{"formula": "surface reaction SiHCl3_ads → SiCl3_ads + H_ads on CoSi2(110), Co/Si termination", "xc": "RPBE//rev-vdW-DF2", "remark": "not checked against measurements", "reaction energy with each species adsorbed separately [eV]": -0.56}
{"formula": "the aqueous cleavage of the Si-N bond of Si(NH2)3-NHSiH3 (a cluster model of silicon nitride) by water", "case": "3 further explicit waters, in pure water, associative path", "xc": "ωB97M-V/SMD//B3LYP-D4", "remark": "this method missed its lab check; the change with temperature is unreliable; ωB97M-V's Si-N barriers are far below those from measured etch rates", "maximum Gibbs energy rise from the reactants or any minimum to a later transition state at 80 °C [kJ/mol]": 86.1, "log10 of the Eyring rate constant per bond (s⁻¹) in pure water at 80 °C": 0.1, "maximum Gibbs energy rise from the reactants or any minimum to a later transition state at 160 °C [kJ/mol]": 99.3, "log10 of the Eyring rate constant per bond (s⁻¹) in pure water at 160 °C": 1.0}
{"formula": "interstitial Rh solute atom in hydrogen-containing amorphous silicon nitride (SiN:H, 20% H)", "case": "charge state 0, averaged over cells", "xc": "r²SCAN", "remark": "not checked against measurements; the glass is a bond-switching model; the guest binds to a flaw of the glass in some cells", "migration barrier over 10 Å from the lowest-energy site [eV]": 2.33}
{"formula": "amorphous In-Ga-Zn oxide (In:Ga:Zn = 10:1:1)", "case": "O atom (bonded to 2 In, 1 Ga and 1 Zn at 2.00 to 2.33 Å), defect-free, quenched sample 1", "xc": "r²SCAN", "remark": "such values missed their lab check; a learned potential made the glass", "NQCC C_Q for ¹⁷O [MHz]": 4.25, "quadrupolar asymmetry parameter η_Q": 0.09}
{"formula": "bixbyite In2O3", "sg": "No. 206", "case": "Ca substituting for In (Ca_In), ground-state configuration in each charge state", "xc": "HSE", "remark": "not checked against measurements", "ΔV_rel (q = -1, E_F = E_V) [Å^3]": 5.6, "relaxation volume (charge state -1, electron reservoir at the CBM) [Å^3]": -0.3, "slope of defect formation energy vs. (001) biaxial tensile strain, charge state -1, Fermi level at VBM [meV/%]": -62, "lowest slope of formation energy vs. tensile strain among defect orientations, uniaxial stress along [110], charge -1, Fermi level at the valence band maximum [meV/%]": -27, "formation energy change per unit tensile strain under [110] uniaxial stress, highest value over orientations, q = -1, E_F at the valence band maximum [meV/%]": -15}
{"formula": "*MoO2Br2 + *Si → *MoO2Br + *SiBr on Mo(110)", "xc": "r2SCAN+rVV10//rev-vdW-DF2", "remark": "the same calculation in rev-vdW-DF2 missed its lab check; a lower path, on which other bonds change too, may exist", "activation barrier with respect to the separately adsorbed reactants [eV]": 1.26}
{"formula": "surface-hydroxylated (0001) α-Al2O3 (areal density of bridging OH = 15.3 nm⁻²)", "case": "surface O atom (bonded to H and 2 Al, and to In of the adsorbate; donating 2 H bonds to O; 0.1 Å above the adsorbate-free surface's top heavy atom) beside the adsorbed product of the step O-H* + InMe3 → O-InMe2* + CH4, surface concentration Γ = 0.73 nm⁻²", "xc": "r2SCAN+rVV10", "remark": "the product may have lower forms", "r(O-H) [Å]": 0.98, "shortest O–Al bond [Å]": 1.86, "d_max(O–Al) [Å]": 2.05, "substrate–adsorbate bond distance d(O–In) [Å]": 2.28, "shortest donated H···O hydrogen-bond length [Å]": 2.08}
{"formula": "gas-phase reaction Mo(CH2CHCH2)4 → Mo(CH2CHCH2)3 + CH2CHCH2", "xc": "ωB97M(2)//PBE0-D3(BJ)", "remark": "not checked against measurements; far from the other functionals", "molar enthalpy of reaction at 298 K [kJ/mol]": 241.1}
{"formula": "3C-SiC", "sg": "F-43m", "case": "Mg migration by the interstitial mechanism, path: the lowest for long-range travel, charge +2", "xc": "r²SCAN", "remark": "not checked against measurements", "migration barrier [eV]": 2.59, "migration volume ΔV_m = ∂E_m/∂P [Å^3]": 1.6, "biaxial strain sensitivity of the activation energy for migration, (001) plane, tension positive [meV/%]": -31, "minimum strain derivative of the migration barrier over orientations, uniaxial stress along [110] (tensile strain positive) [meV/%]": -80, "highest change in migration barrier per unit tensile strain over all orientations, uniaxial stress along [110] [meV/%]": 48}
{"formula": "HCOOH adsorbed on a free monolayer of MoS2, with one top S in 16 missing", "case": "coverage 0.72 per nm², intact", "xc": "r2SCAN+rVV10", "energy cost of deforming the surface to its adsorbed geometry [eV]": 0.00, "adsorbate distortion energy [eV]": 0.01, "interaction energy between the distorted adsorbate and distorted surface [eV]": -0.35, "ΔE_c,nl on adsorption (nonlocal dispersion term) [eV]": -0.18, "change in zero-point energy upon adsorption [eV]": 0.02, "largest harmonic wavenumber of the adsorbed species [cm^-1]": 3564}
{"formula": "GeH(OH)⁺ + OH⁻ channel in the electron-impact ion-pair dissociation of gas-phase GeH(OH)2", "xc": "ωB97M-V//ωB97X-D3(BJ)", "remark": "not checked against measurements", "thermochemical onset at 0 K [eV]": 9.99}
{"formula": "amorphous GaZnO_x (Ga/Zn = 1/1)", "case": "O atom (bonded to 1 Ga and 3 Zn; 2.92 Å from the defect) at an O vacancy holding one H (charge -1; as H on metal; the missing O was bonded to 1 Ga and 3 Zn; nearest metals Ga at 1.5 Å, Zn at 1.7 Å, Zn at 1.8 Å, Zn at 2.0 Å and Ga at 3.3 Å)", "xc": "HSE06 on r2SCAN geometries", "remark": "such values missed their lab check; a learned potential made the glass; metals trap two of the electrons, and in HSE06 such forms are almost never as stable as charge +1", "NQCC C_Q for ¹⁷O [MHz]": 2.24}
{"formula": "α-cristobalite SiO2(101) with 4.9 NH2 per nm²", "case": "reaction N-H* + HfCl4 → N-HfCl3* + HCl, 1.63 nm² cell", "xc": "rev-vdW-DF2//r2SCAN+rVV10", "remark": "not checked against measurements; the slab has a lower form; the surface is metastable, as it has a lower form", "final-state energy with products adsorbed, relative to reactants at infinite separation [eV]": -0.36, "ΔE_r for non-interacting reactants going to non-interacting products [eV]": -0.07, "gaseous product desorption energy [eV]": 0.28}
{"formula": "a shorted capacitor of polar (Pca21) Hf0.5Zr0.5O2 (001) between W(110) electrodes", "case": "8 cation planes thick, ordered alloy, bcc W strained to fit the film, abrupt single-domain model, polarization counted from cubic fluorite, with Ta in place of all the outermost cations and 1/2 O added for each outermost cation at its top interface, polarized toward the top interface, planes counted from the interface that the polarization points away from", "xc": "r2SCAN+rVV10", "remark": "not checked against measurements", "DOS at the Fermi level in cation layer 7 [per eV per cation]": 0.015, "DOS at the Fermi level in cation layer 8 [per eV per cation]": 0.25}
{"formula": "perovskite-phase SrZrO3", "case": "+2% biaxial strain in the (110) film plane, Pnma symmetry, axes of the pseudocubic cell with a ≤ b", "xc": "r2SCAN+rVV10", "remark": "this method missed its lab check; r2SCAN+rVV10 missed a lab check of how strain shifts anatase's soft mode", "soft-mode frequency along the a axis [cm^-1]": 137, "b-axis soft-mode frequency [cm^-1]": 137, "soft-mode frequency along the c axis [cm^-1]": 112, "proportion of the ionic dielectric response along a arising from the soft phonon": 0.11, "soft-mode share of the b-axis lattice permittivity": 0.11, "ratio of the soft-mode dielectric strength to the ionic permittivity along c": 0.41}
{"formula": "isolated Pb atom on defective free-standing ML 1H-MoSe2 (one V_Se, upper Se sublayer)", "xc": "rev-vdW-DF2 on r2SCAN+rVV10 geometries", "remark": "not checked against measurements", "E_a for penetration of the sheet from above, from the landing site [eV]": 6.37, "bottom-to-top penetration barrier (E_b) from the as-landed adsorbed state [eV]": 4.32}
{"formula": "InAs", "case": "interstitial B (B_i)", "xc": "r2SCAN+rVV10 with HSE06 band edges", "remark": "a charge may not be stable; a lower state may be missing; spin-orbit coupling matters here, and is left out; this method missed its lab check", "(3+/+) defect level above the top of the valence band [eV]": 0.05, "(3+/+) defect level below the bottom of the conduction band [eV]": 0.38}
{"formula": "Al2Ti", "sg": "No. 65", "case": "interstitial Cl (Cl_i), a < b setting", "xc": "RPBE", "remark": "not checked against measurements; a host atom left its site as it relaxed", "E_f − E_f,min for Cl sites, Al-rich limit bounded by zero native defect formation energy [eV]": 2.41, "E_f − E_f,min for Cl sites, Ti-rich limit bounded by zero native defect formation energy [eV]": 1.53, "formation energy above that of the most favorable Cl site, for chemical potentials at the middle of their allowed range [eV]": 1.71}
{"formula": "β-Si3N4", "sg": "No. 176", "case": "Cr substituting for Si (Cr_Si), ground-state configuration in each charge state", "xc": "HSE", "remark": "the supercell may bias an open shell's anisotropy; not checked against measurements", "minimum principal component of the elastic dipole tensor for q = 0 (positive = expansive) [eV]": 4.8, "intermediate eigenvalue of the elastic dipole tensor in charge state 0 (positive for lattice expansion) [eV]": 8.0, "largest principal value of the elastic dipole tensor in charge state 0 (positive for lattice expansion) [eV]": 9.4}
{"formula": "C3H3O4 monoanion in an aqueous medium", "case": "singlet, closed by a hydrogen bond from an acidic OH to another of its oxygens, protonated at carboxyl O; ligand, in any protonation state: malonate", "xc": "ωB97M-V/SMD//B3LYP-D4 with no outer waters", "energy of the highest occupied molecular orbital [eV]": -9.789, "lowest unoccupied MO energy (orbital may be spatially diffuse) [eV]": 1.020, "continuum solvation energy [kJ/mol]": -244.1, "electric dipole moment μ (centre-of-mass origin) [D]": 2.48}
{"formula": "Ir2Si", "sg": "No. 62", "case": "after r2SCAN structural relaxation, unit cell with b < a < c", "xc": "r2SCAN+SOC + Boltzmann transport with a constant mean free path", "remark": "the same calculation in r2SCAN missed its lab check; a component's sign depends on the scattering that is assumed", "normal Hall coefficient at 295 K (low field along a, negative for n-type conduction) [×10⁻¹⁰ m³/C]": 3.96, "ordinary Hall coefficient R_0 at 295 K in a weak field parallel to b (negative for electron-like carriers) [×10⁻¹⁰ m³/C]": -0.975, "normal Hall coefficient at 295 K in a weak magnetic field parallel to c (negative for n-type conduction) [×10⁻¹⁰ m³/C]": -0.656, "ordinary Hall coefficient R_0 in the weak-field limit at 295 K, averaged over directions (negative for electron-like carriers) [×10⁻¹⁰ m³/C]": 0.776}
{"formula": "H-passivated Si(001)-2×1", "case": "band of the twist of BH2 bonded to Ge and Si (mixed with the Ge-B stretch of BH2 bonded to Ge and Si; the higher in wavenumber of 2 such; one mode per cell) at the reacting site after the step BH3(g) + H* → BH2* + H2(g) (at a surface Ge atom next to Si), in-plane cell area of 2.4 nm²", "xc": "GGA-PBEsol", "remark": "not checked against measurements; the product may have lower forms; rough, from few k-points", "in-plane IR intensity per cell (x + y) [km/mol]": 290}
{"formula": "breaking of the Si–O bond by an aqueous OH⁻ ion in a Si(NHSiH3)2(OH)-OSiH3 cluster representing silicon oxynitride", "case": "with 3 extra explicit water molecules and 1 M etchant, via an associative route", "xc": "r2SCAN-D4/SMD//B3LYP-D4", "remark": "this method missed its lab check; the change with temperature is unreliable", "log10 of the pseudo-first-order Eyring rate constant per bond in s⁻¹ at 80 °C and 1 mol/L etchant": 6.2}
{"formula": "gas-phase reaction P(OMe)3 + NH3 → P(NH2)(OMe)2 + MeOH", "xc": "transition-state theory on ωB97M-V//PBE0-D3(BJ)", "remark": "not checked against measurements; the barrier from the reactants' complex may be much higher", "log10(k′/s⁻¹), with k′ the pseudo-first-order rate constant at 100 Pa co-reactant and 200 °C": -20.0, "log10(k′/s⁻¹), with k′ the pseudo-first-order rate constant at 100 Pa co-reactant and 300 °C": -16.2, "log10(k′/s⁻¹), with k′ the pseudo-first-order rate constant at 100 Pa co-reactant and 400 °C": -13.5}